First-principles data

compound & symmetry & system & method & remark & result \\
\hline
NiAgCuAl & Pmmm & - & HSE06 & doubtful: it includes the strain energy of another functional's geometry & ΔE$_{f}$ -0.15 eV atom⁻¹ \\
CeIr$_{2}$P$_{2}$ (cerium iridium phosphide) & I4/mmm & in the CeNi$_{2}$P$_{2}$ lattice & PBEsol & doubtful & DOS near E$_{F}$ (about ±0.2 eV) 0.663 states/eV per atom \\
In$_{2}$Al$_{4}$As$_{5}$P & P3m1 & - & WC & - & CBM effective mass 0.09 m₀ \\
SrSnS$_{2}$ (strontium tin sulfide) & Pmc2$_{1}$ & - & PET-OMAD-S (machine-learned potential) & - & Voigt–Reuss–Hill shear modulus 20.92 GPa; isotropic Young's modulus in the Voigt–Reuss–Hill (VRH) scheme 54.11 GPa; total energy with respect to the Amm2 structure -11.73 meV per atom; Hill-averaged Poisson ratio 0.293; isotropic aggregate V$_{P}$ 4.038 km/s; S-wave velocity of the polycrystalline material 2.183 km/s \\
Co-Cu-Al compound Co$_{3}$CuAl$_{4}$ & P3m1 & - & rVV10 & - & DOS near E$_{F}$ (about ±0.2 eV) 0.851 states/eV per atom; spin polarisation of the electronic states near the Fermi level -38.89 %; max. atomic spin moment m$_{s}$ 1.386 μB \\
InBr (indium bromide) & Cmcm & ε$_{biax}$ = -4.5% in the (010) plane, all other strains zero & LDA & without LO-TO splitting & highest Γ-point phonon frequency 120 1/cm \\
V$_{4}$ZnC$_{2}$As & P$\bar{6}$m2 & uniaxially strained by -0.75% along [11$\bar{2}$0] & r²SCAN & - & DOS near E$_{F}$ (about ±0.2 eV) 0.516 states/eV per atom; E(ε) − E(0) 0.553 meV per atom; uniaxial stress (+ tensile, − compressive) -2.145 GPa \\
Sc$_{5}$AsBi$_{4}$ & Immm & - & PET-OMat-S (machine-learned potential) & - & ΔE$_{f}$ -0.76 eV atom⁻¹ \\
Al$_{2}$B$_{6}$N$_{5}$P$_{3}$ & P3m1 & uniaxially strained by +2% along [1$\bar{1}$00] & r²SCAN0 & - & calculated band gap 1.69 eV \\
VMoPd10 & C2/m & - & BEEF-vdW & - & net spin moment 0.09 Bohr magnetons per atom \\
Ti-Mo compound Ti$_{4}$Mo$_{3}$ & R$\bar{3}$m & - & r²SCAN+SOC & - & DOS near E$_{F}$ (about ±0.2 eV) 1.485 states/eV per atom \\
C$_{4}$H$_{5}$BrClN$_{3}$ & P$\bar{1}$ & - & r²SCAN+D3(BJ) & - & frequency of the lowest Γ-point optical mode (negative values denote imaginary frequencies) 47.97 1/cm \\
Mn2B2Ge & Cmmm & - & PBEsol & - & DOS near E$_{F}$ (about ±0.2 eV) 0.639 states/eV per atom; spin polarisation of the electronic states near the Fermi level 32.92 %; max. atomic spin moment m$_{s}$ 0.705 μB \\
TiPtIn & P63/mmc & - & PBEsol & - & calculated band gap 0.00 eV \\
HfPd9Sn2 & P4/mmm & - & HISS & - & cell volume per atom 15.8 Å^3/atom \\
NbZr2C2 & Immm & - & PBEsol+DMFT & - & maximum PM-phase persistent d-shell moment 0.113 μB; max. d-shell μ$_{inst}$ 1.685 μB; quasiparticle mass renormalization 1.048 \\
BiPTe2S4 & P1 & - & PBEsol & - & largest Te–ligand distance in the first coordination shell 2.750 Å \\
GaAl2P3 & P3m1 & -0.8% uniaxial strain along [0001] & r²SCAN & - & unit-cell parameter a 3.871 Å; c lattice constant 9.388 Å; ρ 2.953 g/cm3; avg. NN distance r$_{NN}$ 2.357 Å; shortest P nearest-neighbour distance 2.354 Å; largest P–ligand distance in the first coordination shell 2.366 Å \\
Cu$_{2}$ZnGeTe$_{4}$ & C2 & - & MACE-MPA-0 (machine-learned potential) & - & energy per atom referenced to the I$\bar{4}$2m atomic arrangement 1.499 meV per atom \\
Y$_{5}$SeP$_{4}$ & R$\bar{3}$m & - & PET-MAD-S 1.6 (machine-learned potential) & - & K$_{0}$ 75 GPa \\
PbBi$_{2}$S$_{4}$ (lead bismuth sulfide) & R$\bar{3}$m & -3% biaxial strain parallel to (0001) & rev-vdW-DF2 & - & E(ε) − E(0) 14.33 meV per atom; average in-plane normal stress (+ tensile, − compressive) -2.951 GPa \\
NbTaS$_{2}$Se$_{2}$ & C2/m & - & TM & - & DOS near E$_{F}$ (about ±0.2 eV) 0.548 states/eV per atom \\
WRh3 & Pm-3m & - & HSE06 & - & DOS near E$_{F}$ (about ±0.2 eV) 0.510 states/eV per atom; mean carrier speed at the Fermi energy 5.035 10⁵ m/s \\
PdO$_{2}$F & C222$_{1}$ & -1.5% biaxial strain parallel to (010) & PET-OMAD-S (machine-learned potential) & - & cell volume per atom 11.1 Å^3/atom \\